r2SCAN+rVV10 predicts that a surface O atom (bonded to 2 Hf, and to Hf of the adsorbate; 0.7 Å below the adsorbate-free surface's top heavy atom) beside the adsorbed product of the step O-H* + O-Hf(NMe2)3* → (O)2Hf(NMe2)2* + HNMe2 (earlier: Hf(NMe2)4 binds at O-H and loses NMe2 as HNMe2) on hydroxylated monoclinic HfO2(-111), with 2.3 terminal OH and 2.3 bridging OH per nm² (coverage 0.76 per nm²) (remark: the product may have lower forms) has a shortest O-Hf bond distance of 2.03 Å, an O-Hf bond length (max) of 2.15 Å and an oxygen–hafnium bond distance to the adsorbate of 2.05 Å.